DFT results

K2CuAlP2 [P42/m], temperature: 300, doping: 20
functional: r2SCAN's bands with HSE06's correction to the gap (without spin-orbit coupling)
calculated bandgap used in the calculation (negative if the bands overlap): 2.35 eV